1. rhombohedral ordered ZnSe0.6Te0.4 (R3m): Stillinger-Weber (force field) average volume per atom 25 A^3/atom
2. tetragonal As1 La2 O2 P1 Pd2 (P4mm), Si_As, 1 in 4: r²SCAN lattice parameter along the a axis 4.176 Å, length of lattice vector c 8.401 Å, average of the 4 shortest interatomic distances from the doping site 2.366 Å, change in average atomic volume -0.128 %